Simulation summary

- trigonal Sn3Ge4C (P3m1, No. 156), point defect v_Ge^0 (site 3 of 4), 32-atom supercell: optB88-vdW average DOS within approximately ±0.4 eV of the Fermi level 0.264 states/eV per atom
- monoclinic BaSr2Mg (C2/m, No. 12): r²SCAN+SOC average DOS within approximately ±0.4 eV of the Fermi level 1.105 states/eV per atom
- LaPdZn11 (P-1), In substituting for Zn (next to 1 Pd and 9 Zn), 1 in 22: HISS average DOS within approximately ±0.4 eV of the Fermi level 0.256 states/eV per atom
- triclinic Ta2W2S7Te (P1, No. 1): DFT (r2SCAN) average DOS within approximately ±0.4 eV of the Fermi level 0.428 states/eV per atom
- tetragonal Ti8N4O (P-4m2, No. 115): hybrid DFT (HSE06) average DOS within approximately ±0.4 eV of the Fermi level 0.433 states/eV per atom
- cubic MgZrPdAg (F-43m, No. 216), point defect Ag_Zr^0, 32-atom supercell: DFT (PBEsol) average DOS within approximately ±0.4 eV of the Fermi level 0.628 states/eV per atom
- triclinic Ca3PtZn3 (P-1, No. 2): r²SCAN+SOC average DOS within approximately ±0.4 eV of the Fermi level 0.563 states/eV per atom
- tetragonal RhPd2In4 (I4/mmm, No. 139), point defect Rh_In^0, 28-atom supercell: DFT (PBEsol) average DOS within approximately ±0.4 eV of the Fermi level 0.462 states/eV per atom
- rhombohedral chrome carbide (R-3c, No. 167), point defect W_Cr, substitution level 1/24: DFT (LDA) average DOS within approximately ±0.4 eV of the Fermi level 1.030 states/eV per atom
- orthorhombic Mg5Zn (Pmmm, No. 47), point defect Al_Zn, substitution level 1/12: optB88-vdW average DOS within approximately ±0.4 eV of the Fermi level 0.354 states/eV per atom
- monoclinic BaSrCa2Pt (P2/m, No. 10), point defect La_Ca, substitution level 1/12: vdW-DF-C09 average DOS within approximately ±0.4 eV of the Fermi level 0.738 states/eV per atom
- tetragonal indium (I4/mmm, No. 139): AM05 average DOS within approximately ±0.4 eV of the Fermi level 0.488 states/eV per atom
- CoAg (P-3m1): AM05 average DOS within approximately ±0.4 eV of the Fermi level 0.961 states/eV per atom, near-E_F spin polarization -67.92 %, maximum atom-resolved spin moment 1.761 μ_B
- rhombohedral YRhAl4Ge2 (R-3m, No. 166), point defect v_Ge^0, 32-atom supercell: r²SCAN+SOC average DOS within approximately ±0.4 eV of the Fermi level 0.275 states/eV per atom
- W5Si3 (C2/c), Hf substituting for W (15-fold site), 1 in 20: HISS average DOS within approximately ±0.4 eV of the Fermi level 0.349 states/eV per atom
- Fe7Co (P4/mmm), Al substituting for Fe (site 1 of 4), 1 in 28: DFT (PBEsol) average DOS within approximately ±0.4 eV of the Fermi level 0.831 states/eV per atom, near-E_F spin polarization 19.33 %, net spin magnetic moment per cell 68.15 μ_B, maximum atom-resolved spin moment 2.449 μ_B